| Crystal | Method | Valence band discontinuity ΔE_v (positive if higher in KF) [eV] | Conduction band discontinuity ΔE_c (positive if higher in KF) [eV] |
|---|---|---|---|
| KF(100) [Fm-3m] deposited on Si3N4(10-10) [P6_3/m] | r2SCAN+rVV10 with HSE06 band edges | -3.81 | -1.20 |